Computed values

Task: estimate the harmonic transition-state theory on rev-vdW-DF2 result for the Mo–(CH3)3CN bond scission step Mo((CH3)3CN)2(N(CH3)2)2* → Mo((CH3)3CN)(N(CH3)2)2* + (CH3)3CN* on an Mo(321) surface carrying 5.4 Al atoms nm⁻² (1.67 nm² surface supercell) (remark: this method missed its lab check on clean surfaces' barriers; may be too fast, as any rise to the separated fragments isn't counted).
Answer: log10 of the forward rate constant in s⁻¹ at 200 °C 12.9, log10 of the forward rate constant in s⁻¹ at 300 °C 13.1, log10 of the forward rate constant in s⁻¹ at 400 °C 13.1 and log₁₀ of the surface reaction probability per collision from the gas phase at 300 °C 0.0

Task: estimate the harmonic transition-state theory on rev-vdW-DF2 result for the reaction Si2H6* → SiH3SiH2* + H* on Si-terminated CoSi2(111) precovered with 1.3 iPr-amd per nm² (1.49 nm² cell, iPr-amd: N,N'-diisopropylacetamidinate) (remark: this method missed its lab check on clean surfaces' barriers).
Answer: log10 of the forward rate constant in s⁻¹ at 200 °C 5.5, log10 of the forward rate constant in s⁻¹ at 300 °C 6.5, log10 of the forward rate constant in s⁻¹ at 400 °C 7.2, base-10 logarithm of the per-site reverse rate constant in s⁻¹ at 300 °C and unit coverages 0.1 and log₁₀ of the reaction probability per gas-surface collision at 300 °C, without blocking by the layer -6.0

Task: estimate the harmonic transition-state theory on RPBE//rev-vdW-DF2 result for the reaction Ru(CH3)Cp(CO)2* → Ru(CH2)Cp(CO)2* + H* on Ru(0001) precovered with 10.1 O per nm² (1.59 nm² cell) (remark: may be too fast, as any rise to the separated fragments isn't counted; the reactant is unbound in this method, so this means little).
Answer: log10 of the forward rate constant in s⁻¹ at 200 °C 11.8, log10 of the forward rate constant in s⁻¹ at 300 °C 12.4 and log10 of the forward rate constant in s⁻¹ at 400 °C 12.8

Task: estimate the harmonic transition-state theory on RPBE//rev-vdW-DF2 result for the Langmuir–Hinshelwood step IrF6* + B* → IrF5* + BF* on the (111) surface of Ir precovered with 21.3 B per nm² (1.03 nm² surface supercell) (remark: the surface itself rearranges; an adsorbed state may be short-lived; the search may have missed a lower arrangement of the layer; the barrier may be too low, as DFT didn't follow the whole path; only an estimate, as no saddle converged; may be too fast, as any rise to the separated fragments isn't counted).
Answer: log10 of the forward rate constant in s⁻¹ at 200 °C, per site at unit coverages -5.9, log10 of the forward rate constant in s⁻¹ at 300 °C, per site at unit coverages -2.8 and log10 of the forward rate constant in s⁻¹ at 400 °C, per site at unit coverages -0.6

Task: estimate the harmonic transition-state theory on r2SCAN+rVV10//rev-vdW-DF2 result for the Langmuir–Hinshelwood step SiH4* + Cl* → SiH3* + HCl* on the (211) surface of Rh precovered with 5.6 Cl per nm² (1.07 nm² surface supercell) (remark: the same calculation in rev-vdW-DF2 missed its lab check on clean surfaces' barriers; an adsorbed state may be short-lived; only a state on top of the layer, and a chemisorbed one may have been missed; it may split as it lands; only an estimate, as no saddle converged; the slab's lower magnetic state isn't used).
Answer: log10 of the forward rate constant in s⁻¹ at 200 °C, per site at unit coverages 9.1, log10 of the forward rate constant in s⁻¹ at 300 °C, per site at unit coverages 9.4 and log10 of the forward rate constant in s⁻¹ at 400 °C, per site at unit coverages 9.6

Task: estimate the harmonic transition-state theory on RPBE//rev-vdW-DF2 result for the reaction NH3* + O* → NH2* + OH* on Al/Ru-terminated RuAl(110) (remark: the barrier may be too low, as DFT didn't follow the whole path).
Answer: log10 of the forward rate constant in s⁻¹ at 200 °C, per site at unit coverages 0.8, log10 of the forward rate constant in s⁻¹ at 300 °C, per site at unit coverages 2.8, log10 of the forward rate constant in s⁻¹ at 400 °C, per site at unit coverages 4.1 and base-10 logarithm of the per-site reverse rate constant in s⁻¹ at 300 °C and unit coverages 7.2

Task: estimate the harmonic transition-state theory on optB88-vdW//rev-vdW-DF2 result for dissociation of adsorbed CH3N(CH3)CH2CH2NCH3 into CH3N(CH3)CH2CHNCH3* and H* on Al-terminated NiAl(100) (remark: the same calculation in rev-vdW-DF2 missed its lab check on barriers).
Answer: log10 of the forward rate constant in s⁻¹ at 200 °C 5.8, log10 of the forward rate constant in s⁻¹ at 300 °C 7.2, log10 of the forward rate constant in s⁻¹ at 400 °C 8.1 and base-10 logarithm of the per-site reverse rate constant in s⁻¹ at 300 °C and unit coverages -0.5

Q: What does harmonic transition-state theory on r2SCAN+rVV10//rev-vdW-DF2 give for the reaction Hf(NH3)F3* → HfF3* + NH3* on Hf/N-terminated HfN(100) (remark: the same calculation in rev-vdW-DF2 missed its lab check on barriers)?
A: The log10 of the forward rate constant in s⁻¹ at 200 °C is 5.9, the log10 of the forward rate constant in s⁻¹ at 300 °C is 7.2, the log10 of the forward rate constant in s⁻¹ at 400 °C is 8.1 and the base-10 logarithm of the per-site reverse rate constant in s⁻¹ at 300 °C and unit coverages is 5.4.

Task: estimate the harmonic transition-state theory on rev-vdW-DF2 result for SiH3N(CH3)2* → N(CH3)2* + SiH3* on the Ni/Si-terminated NiSi(010) surface (b < a < c) (remark: this method missed its lab check on barriers).
Answer: log10 of the forward rate constant in s⁻¹ at 200 °C 9.5, log10 of the forward rate constant in s⁻¹ at 300 °C 10.3, log10 of the forward rate constant in s⁻¹ at 400 °C 10.9 and log₁₀ of the surface reaction probability per collision from the gas phase at 300 °C 0.0

Q: What does harmonic transition-state theory on r2SCAN+rVV10//rev-vdW-DF2 give for the elementary step SiH3SiH2* → SiH3* + SiH2* on Ru/Si-terminated RuSi(110) in the CsCl structure, precovered with 8.2 Si nm⁻² (0.97 nm² surface supercell) (remark: the same calculation in rev-vdW-DF2 missed its lab check on clean surfaces' barriers; the surface itself rearranges; an adsorbed state may be short-lived)?
A: The log10 of the forward rate constant in s⁻¹ at 200 °C is 8.5, the log10 of the forward rate constant in s⁻¹ at 300 °C is 9.0 and the log10 of the forward rate constant in s⁻¹ at 400 °C is 9.2.

Q: What does harmonic transition-state theory on r2SCAN+rVV10//rev-vdW-DF2 give for the reaction Al(acac)(CH3)* → Al(acac)* + CH3* on Al-terminated Ni2Al3(10-11) (acac: acetylacetonate) (remark: the same calculation in rev-vdW-DF2 missed its lab check on barriers; only an estimate, as no saddle converged)?
A: The log10 of the forward rate constant in s⁻¹ at 200 °C is 1.1, the log10 of the forward rate constant in s⁻¹ at 300 °C is 3.1, the log10 of the forward rate constant in s⁻¹ at 400 °C is 4.5 and the base-10 logarithm of the per-site reverse rate constant in s⁻¹ at 300 °C and unit coverages is 7.1.

Task: estimate the harmonic transition-state theory on r2SCAN+rVV10//rev-vdW-DF2 result for CH3CHC* → CH2CHC* + H* on D0₂₃-ZrAl3(110), Al-terminated (remark: the same calculation in rev-vdW-DF2 missed its lab check on barriers).
Answer: log10 of the forward rate constant in s⁻¹ at 200 °C 1.1, log10 of the forward rate constant in s⁻¹ at 300 °C 3.1, log10 of the forward rate constant in s⁻¹ at 400 °C 4.6 and base-10 logarithm of the per-site reverse rate constant in s⁻¹ at 300 °C and unit coverages 3.7

Task: estimate the harmonic transition-state theory on rev-vdW-DF2 result for the reaction HBr* + O* → OH* + Br* on Mo/Si-terminated tetragonal MoSi2(110) (remark: this method missed its lab check on barriers).
Answer: log10 of the forward rate constant in s⁻¹ at 200 °C, per site at unit coverages 10.2, log10 of the forward rate constant in s⁻¹ at 300 °C, per site at unit coverages 10.5, log10 of the forward rate constant in s⁻¹ at 400 °C, per site at unit coverages 10.8 and base-10 logarithm of the per-site reverse rate constant in s⁻¹ at 300 °C and unit coverages 4.6